Simulation summary

Ru7IrB16 (space group Pmm2), (120) surface by r²SCAN -> E_vac − EF 5.27 eV
orthorhombic Er6Cu2Al (space group No. 71), (010) slab by r²SCAN -> E_vac − EF 3.11 eV
trigonal Hf5Ta2C6O2 (space group No. 164), (0001) slab by GGA-PBEsol -> E_vac − EF 5.27 eV
Zr2CO (space group I41/amd), (100) surface by r²SCAN -> E_vac − EF 2.32 eV
monoclinic Ag3Au8 (space group No. 12), (113) slab by r²SCAN -> E_vac − EF 4.96 eV
hexagonal Hf2In (space group No. 194), (10-13) slab by r²SCAN -> E_vac − EF 3.94 eV
monoclinic Y2AlSi (space group No. 11), (10-1) slab by GGA-PBEsol -> E_vac − EF 2.78 eV
tetragonal ordered Hf0.5Ti0.5Al (space group No. 139), (112) slab by r²SCAN -> E_vac − EF 4.19 eV